r2SCAN + harmonic transition-state theory run on a Ga dangling bond (backed by two As and one O) near the interface of Al2O3 on cation-terminated In0.5Ga0.5As(001), 0.5 Å into the In0.5Ga0.5As from interface 2, the lower cation-terminated (001) face of In0.5Ga0.5As against Al2O3, total charge 0, reaction: Ga-H → bare Ga + H in a nearby bond (remark: one path at one site in one model; the bonds that change differ from those named; the products have a lower arrangement; only H's modes are counted, with one too many at the saddle; no tunnelling; not checked against measurements) finished: kinetic isotope effect on the reverse rate constant, k_H/k_D, at 125 °C = 1.7, kinetic isotope effect on the reverse rate constant, k_H/k_D, at 400 °C = 1.3
r2SCAN + harmonic transition-state theory run on O-vacancy defect near the interface of an amorphous HfO2 film on amorphous In3GaZn2O8, 1.4 Å into the amorphous HfO2 from interface 2, total charge 0, reaction: the O vacancy + H2 → 2 H on its cations (remark: one path at one site in one model; the H2 is bound to the site; only H's modes are counted, with one too many at the saddle; no tunnelling; not checked against measurements) finished: kinetic isotope effect on the reverse rate constant, k_H/k_D, at 125 °C = 0.8, kinetic isotope effect on the reverse rate constant, k_H/k_D, at 400 °C = 0.9
r2SCAN + harmonic transition-state theory run on host O atom near the interface of a-Al2O3 on a-InGaZnO4, 1.6 Å into the amorphous InGaZnO4 from interface 2, total charge +1, reaction: O-H → H on another O, sought towards the channel's middle (remark: one path at one site in one model; an end point may not be fully relaxed; may include a change elsewhere in the stack; the products have a lower arrangement; only H's modes are counted; no tunnelling; not checked against measurements) finished: kinetic isotope effect on the reverse rate constant, k_H/k_D, at 125 °C = 3.6, kinetic isotope effect on the reverse rate constant, k_H/k_D, at 400 °C = 2.4
r2SCAN + harmonic transition-state theory run on SiO2 on pseudomorphic Si0.75Ge0.25(001) with the in-plane lattice constant of Si, Si dangling bond (backed by two Si and one Ge, a model of the Pb1 centre) near the interface, 1.0 Å into the Si0.75Ge0.25 from interface 1, total charge 0, reaction: Si-H + HF → Si-F + H2 (remark: one path at one site in one model; the products have a lower arrangement; only H's modes are counted; no tunnelling; not checked against measurements) finished: kinetic isotope effect on the reverse rate constant, k_H/k_D, at 125 °C = 2.0, kinetic isotope effect on the reverse rate constant, k_H/k_D, at 400 °C = 1.9